Computed values

We ran r2SCAN+rVV10//rev-vdW-DF2 on the reaction Rh(C2H4)2(acac)* → Rh(C2H4)2* + acac* on Rh(211) precovered with 5.6 Al per nm² (1.78 nm² cell, acac: acetylacetonate) (remark: the same calculation in rev-vdW-DF2 missed its lab check on clean surfaces' barriers; it may split as it lands; the slab's lower magnetic state isn't used) and found that its ETS − EIS, with the adsorbed reactant as initial state is 0.20 eV.
We ran RPBE//rev-vdW-DF2 on the reaction Ru(Me-amd)2(CO)2* → Ru(Me-amd)2(CO)* + CO* on Ru(0001) precovered with 10.1 H per nm² (1.59 nm² cell, Me-amd: N,N'-dimethylacetamidinate) (remark: the search may have missed a lower arrangement of the layer; the reactant is unbound in this method, so this means little) and found that its ETS − EIS, with the adsorbed reactant as initial state is 0.44 eV.
We ran optB88-vdW//rev-vdW-DF2 on the reaction Cu(dmap)2* → Cu(dmap)* + dmap* on Al-terminated θ-CuAl2(001) precovered with 2.7 CH3CH(CH2)CH3 per nm² (1.83 nm² cell, dmap: 1-dimethylamino-2-propoxide) (remark: the same calculation in rev-vdW-DF2 missed its lab check on clean surfaces' barriers; the surface itself rearranges; the layer rearranges into a higher form than its reference, and a lower one may exist; the search may have missed a lower arrangement of the layer) and found that its ETS − EIS, with the adsorbed reactant as initial state is 0.02 eV.
We ran rev-vdW-DF2 on CH2NH* → CHNH* + H* on Al/Cu-terminated η2-CuAl(001) (axes b < c < a) (remark: this method missed its lab check) and found that its ETS − EIS, with the adsorbed reactant as initial state is 0.70 eV and its transition-state energy referenced to the vapor-phase reactant is -1.48 eV.
When the surface reaction SiH3CH3(a) → CH3(a) + SiH3(a) on Si-terminated Mo3Si(110) with Br preadsorbed at 7.4 atoms nm⁻² (cell cross-section 1.35 nm^2) is calculated with RPBE//rev-vdW-DF2 (remark: the reactant is unbound in this method, so this means little; the top lies below the separated reactants or products), the ETS − EIS, with the adsorbed reactant as initial state is 2.33 eV.
When the surface reaction HCN(a) → CN(a) + H(a) on Ir(111) at a pre-existing CN coverage of 6.8 nm⁻² (cell cross-section 1.03 nm^2) is calculated with RPBE//rev-vdW-DF2 (remark: the barrier may be too high, as the path starts above the reactants' lowest state; the layer rearranges into a higher form than its reference, and a lower one may exist; the search may have missed a lower arrangement of the layer), the ETS − EIS, with the adsorbed reactant as initial state is 1.68 eV, the transition-state energy referenced to the vapor-phase reactant is 0.93 eV and the change in transition-state energy from the clean surface, with both energies relative to the gas is 0.56 eV.
We ran r2SCAN+rVV10//rev-vdW-DF2 on the reaction AlH3(N(CH3)3)* → AlH2(N(CH3)3)* + H* on Al/Ru-terminated RuAl(110) (remark: the same calculation in rev-vdW-DF2 missed its lab check; it probably has a faster way to split; the slab's lower magnetic state isn't used) and found that its ETS − EIS, with the adsorbed reactant as initial state is 0.07 eV and its transition-state energy referenced to the vapor-phase reactant is -4.06 eV.
When the reaction Hf(MeCp)2(NH3)* → Hf(MeCp)2(NH2)* + H* on Hf/N-terminated HfN(100) is calculated with r2SCAN+rVV10//rev-vdW-DF2 (remark: the same calculation in rev-vdW-DF2 missed its lab check), the ETS − EIS, with the adsorbed reactant as initial state is 0.49 eV.
When the reaction CH3Br* → CH3* + Br* on Si-terminated ZrSi2(021) (axes c < a < b) is calculated with rev-vdW-DF2 (remark: this method missed its lab check), the ETS − EIS, with the adsorbed reactant as initial state is 0.68 eV and the transition-state energy referenced to the vapor-phase reactant is 0.09 eV.
When the reaction Al(N(CH3)2)2* → Al(N(CH3)2)* + N(CH3)2* on Al-terminated D023-ZrAl3(110) is calculated with optB88-vdW//rev-vdW-DF2 (remark: the same calculation in rev-vdW-DF2 missed its lab check), the ETS − EIS, with the adsorbed reactant as initial state is 0.87 eV.
When the reaction Al(N(CH3)2)(acac)* → Al(acac)* + N(CH3)2* on Al-terminated NiAl(100) (acac: acetylacetonate) is calculated with rev-vdW-DF2 (remark: this method missed its lab check), the ETS − EIS, with the adsorbed reactant as initial state is 0.81 eV.
We ran RPBE//rev-vdW-DF2 on the reaction Mo(CO)* → Mo* + CO* on Mo/Si-terminated tetragonal MoSi2(110) (remark: the top lies below the separated reactants or products) and found that its ETS − EIS, with the adsorbed reactant as initial state is -0.02 eV.
We ran optB88-vdW//rev-vdW-DF2 on SiH3CH3* → SiH2CH3* + H* on Co/Si-terminated CoSi(100) with 1.3 iPr-amd per nm² (1.56 nm² cell, iPr-amd: N,N'-diisopropylacetamidinate) (remark: the same calculation in rev-vdW-DF2 missed its lab check on clean surfaces' barriers; it may split as it lands) and found that its ETS − EIS, with the adsorbed reactant as initial state is 0.21 eV.
When the reaction CH3CCHCCH3* → CH3CCHCCH2* + H* on Al-terminated Ni2Al3(10-11) is calculated with optB88-vdW//rev-vdW-DF2 (remark: the same calculation in rev-vdW-DF2 missed its lab check), the ETS − EIS, with the adsorbed reactant as initial state is 1.06 eV.
When Al(C2H5)2(Cp)* ⟶ Al(C2H5)(Cp)* + C2H5* on Al/Co-terminated CoAl (110) is calculated with r2SCAN+rVV10//rev-vdW-DF2 (remark: the same calculation in rev-vdW-DF2 missed its lab check; an adsorbate's ring lies on the surface, and has nearly left its metal; the program warned about an electronic state; the slab's lower magnetic state isn't used; the top lies below the separated reactants or products), the ETS − EIS, with the adsorbed reactant as initial state is -0.02 eV.
When the reaction SiHI2* → SiI2* + H* on Sc/Si-terminated ScSi(010) (axes c < a < b) is calculated with RPBE//rev-vdW-DF2 (remark: only an estimate, as no saddle converged; a reactant or product has no intact minimum; further bonds break past the saddle), the ETS − EIS, with the adsorbed reactant as initial state is 0.40 eV.
We ran RPBE//rev-vdW-DF2 on SiH2I2* → SiH2I* + I* on Si-terminated NbSi2(10-12) with 13.7 Si/nm² preadsorbed (cell cross-section 1.53 nm^2) (remark: the layer has a lower arrangement that the search missed; the reactant is unbound in this method, so this means little) and found that its ETS − EIS, with the adsorbed reactant as initial state is 0.43 eV.
When the CHN(C)CHCHN* fragmentation step giving CHCHN* + CHNC* on a CoSi2(110) slab with an Co/Si mixed termination is calculated with r2SCAN+rVV10//rev-vdW-DF2 (remark: the same calculation in rev-vdW-DF2 missed its lab check; the surface itself rearranges; the barrier may be far too high, as the path may not begin at the reactant's lowest pose), the ETS − EIS, with the adsorbed reactant as initial state is 0.76 eV.
When SiH2Cl2* → SiHCl2* + H* on Ni/Si-terminated NiSi(111) with 1.3 iPr-amd per nm² (1.54 nm² cell, iPr-amd: N,N'-diisopropylacetamidinate) is calculated with rev-vdW-DF2 (remark: this method missed its lab check on clean surfaces' barriers; the saddle is mainly another motion than the bond's breaking), the ETS − EIS, with the adsorbed reactant as initial state is 0.20 eV, the reverse activation barrier from the separately adsorbed products is 1.25 eV and the transition-state energy referenced to the vapor-phase reactant is -0.32 eV.
We ran rev-vdW-DF2 on SiClI2* dissociation into SiClI* and I* on the Si-terminated C49-TiSi2(021) surface (a < c < b) (remark: this method missed its lab check; the surface itself rearranges; an adsorbate has partly split; further bonds break past the saddle) and found that its ETS − EIS, with the adsorbed reactant as initial state is 0.14 eV.
We ran RPBE//rev-vdW-DF2 on the reaction Hf(CH3O)(MeCp)(CH3)* → Hf(CH3O)(CH3)* + (MeCp)* on Si-terminated HfSi(210) (axes b < c < a) (remark: the barrier may be too low, as DFT didn't follow the whole path; a much lower path may exist) and found that its ETS − EIS, with the adsorbed reactant as initial state is 1.67 eV.
When the decomposition of surface-bound SiH(CH3)3 to surface-bound Si(CH3)3 and H on Mo(110) with 5.3 coadsorbed Br atoms per nm² (cell cross-section 1.12 nm^2) is calculated with optB88-vdW//rev-vdW-DF2 (remark: the same calculation in rev-vdW-DF2 missed its lab check on clean surfaces' barriers; the layer rearranges into a higher form than its reference, and a lower one may exist), the ETS − EIS, with the adsorbed reactant as initial state is 0.26 eV.
We ran RPBE//rev-vdW-DF2 on CH3CH(CH3)OH* → CH3CH(CH3)O* + H* on Si/Ti-terminated Ti5Si3(0001) (remark: the program warned about an electronic state; the saddle is mainly another motion than the bond's breaking) and found that its ETS − EIS, with the adsorbed reactant as initial state is 0.47 eV and its transition-state energy referenced to the vapor-phase reactant is -0.03 eV.
We ran RPBE//rev-vdW-DF2 on SiH3Cl(ads) → SiH3(ads) + Cl(ads) on Si-terminated NiSi2(111), CO-precovered at 7.8 nm⁻² (cell cross-section 1.15 nm^2) (remark: the surface itself rearranges; the layer rearranges into a lower form than its reference; an adsorbed state may be short-lived; the layer has a lower arrangement that the search missed; counts from the reactant's rearranged layer; the top may be too high, as its layer is in a higher form than the reactant's; the layer is metastable; the reactant is unbound in this method, so this means little) and found that its ETS − EIS, with the adsorbed reactant as initial state is 1.24 eV.
When the reaction Al(N(CH3)2)3* → Al(N(CH3)2)2* + N(CH3)2* on Al/Sc-terminated Al3Sc(111) precovered with 2.0 Me-amd per nm² (2.03 nm² cell, Me-amd: N,N'-dimethylacetamidinate) is calculated with rev-vdW-DF2 (remark: this method missed its lab check on clean surfaces' barriers), the ETS − EIS, with the adsorbed reactant as initial state is 0.69 eV, the transition-state energy referenced to the vapor-phase reactant is -0.87 eV and the change in transition-state energy from the clean surface, with both energies relative to the gas is 0.67 eV.